First-principles data

| formula | system | functional | remark | E_vac − E_VBM [eV] |
|---|---|---|---|---|
| Pt1 Se4 Sn1 | freestanding sheet | BLYP | - | 5.29 |
| Cl2 Hf4 P2 Se3 Te1 | freestanding sheet | PBE | doubtful | 5.05 |
| Ga1 Se1 | freestanding sheet | HSE06 | - | 6.35 |
| Sb1 Sc1 Se1 Te2 | freestanding sheet | r2SCAN | doubtful | 4.31 |
| Ga1 Te1 | freestanding sheet | PBEsol | - | 4.98 |
| InGaSe2 | sheet | PBEsol | doubtful | 6.07 |
| Bi1 Sb1 Se2 Te1 | freestanding sheet | revTPSS | - | 5.62 |
| Hf2ZrS2Se4 | sheet | PBEsol | - | 5.71 |
| Bi2 Sb4 Se3 Te6 | freestanding sheet, in-plane ε_xx = ε_yy = +4% | PBE | - | 5.33 |
| Sn2SbPCl2 | sheet, on the lattice of Sn2AsPCl2 | r2SCAN+SOC | doubtful | 4.91 |
| GeSe | sheet, +2.25% biaxial strain in its plane | PBE | - | 5.24 |
| ZrSSe | sheet, on the lattice of SnSSe | r2SCAN | - | 6.20 |
| Cr1 P1 S4 | freestanding sheet | LDA | - | 5.59 |
| Ge1 I4 Sn1 | freestanding sheet, in-plane ε_xx = ε_yy = +1.5% | r2SCAN | - | 6.11 |
| Al1 P1 | freestanding sheet | HSE06@PBE | - | 5.85 |
| Ga1 In2 Sb3 Se6 Te3 | freestanding sheet | r2SCAN+D3(BJ) | doubtful | 4.69 |
| Hf3 Se8 Ti1 | freestanding sheet, +1% in-plane uniaxial strain perpendicular to the shortest lattice vector | PBE | - | 5.47 |
| In2 S1 Se1 | freestanding sheet | optB88-vdW | - | 6.39 |
| Ge1 Sb2 Se1 Te3 | freestanding sheet, in-plane ε_xx = ε_yy = +2% | optB88-vdW | doubtful | 4.89 |
| MoSeTe | sheet | PBE | doubtful | 4.78 |
| WMoSe2Te2 | sheet | PBEsol | - | 4.98 |
| S3 Sb2 | freestanding sheet, same cell size and shape as Sb2Se3 | HSE06@PBE | - | 5.72 |
| Pt1 S1 Se1 | freestanding sheet, in-plane ε_xx = ε_yy = +4.8% | PBEsol | doubtful | 5.95 |
| Al1 Ga1 In2 Se2 Te2 | freestanding sheet | PBE+D3(BJ) | doubtful | 5.61 |